Computed values

With r2SCAN, we obtain for amorphous InGaZnO4 with an O vacancy, quenched at a rate of 3 K/ps (sample #3, 168 atoms) (remark: a learned potential made the glass; not checked against measurements) an arithmetic mean of the locally relaxed energies at all O sites, relative to the lowest-energy form found, at charge +2 of 1.45 eV and a standard deviation of the energy over all O sites at charge +2, each only locally relaxed of 0.71 eV. Calculations on an O atom (bonded to C, and to 2 Mo of the surface; O-C 1.30 Å, O-surface Mo 2.17 to 2.21 Å) of intact adsorbed W(CO)6 on Mo(110)-(2×1)-O (θ = 1/2, 3-fold hollow sites) (coverage 0.89 × 10¹⁴ cm⁻²) with r2SCAN on r2SCAN+rVV10 geometries (remark: at best metastable, as a reacted form is lower) yield a Bader atomic charge q(O) in the electronic ground state of -1.17 e, a Bader charge on O in the core-hole state, including the charge of the hole of -0.78 e and a Bader electrons gained by the adsorbate upon core-hole creation (overestimates the charge transfer) of 0.86. With r2SCAN, we obtain for Si (elemental silicon) (Fd-3m) (uniaxial deformation normal to the (100) planes, Poisson effect suppressed) a P-wave modulus M at small strain of 169 GPa. With r2SCAN, we obtain for a vacancy of O next to interstitial H in monoclinic HfO2 (P21/c) (charge +1, at a 3-fold site of O, C1 symmetry, local vibrational mode: the 2nd highest of 2) (remark: the H fills the vacancy) a mode kinetic energy fraction on the defect H of 0.96.